Calculations on the decomposition of surface-bound CHCC to surface-bound CCC and hydrogen adatom on Ru(10-15) with rev-vdW-DF2 (remark: this method missed its lab check) yield an intrinsic activation energy of the surface step, from the adsorbed reactant of 1.21 eV.
Calculations on the decomposition of surface-bound CH2CHCC to surface-bound CHCHCC and hydrogen adatom on Mo(111) with rev-vdW-DF2 (remark: this method missed its lab check) yield an intrinsic activation energy of the surface step, from the adsorbed reactant of 0.62 eV.
Calculations on the TiSi2(131) surface step CH3NCH(ad) → CH3NC(ad) + H(ad) (Strukturbericht C54, Si/Ti-terminated, cell edges a < b < c) with optB88-vdW//rev-vdW-DF2 (remark: the same calculation in rev-vdW-DF2 missed its lab check) yield an intrinsic activation energy of the surface step, from the adsorbed reactant of 0.80 eV.
Calculations on the dissociation of adsorbed Zn(C2H5) into adsorbed Zn and C2H5 on the Rh(111) surface with optB88-vdW//rev-vdW-DF2 (remark: the same calculation in rev-vdW-DF2 missed its lab check) yield an intrinsic activation energy of the surface step, from the adsorbed reactant of 0.49 eV.
Calculations on breakdown of CCHCHCCHCO already adsorbed on iridium (111) into CHCCHCHC* and CO* with RPBE//rev-vdW-DF2 yield an intrinsic activation energy of the surface step, from the adsorbed reactant of 0.28 eV.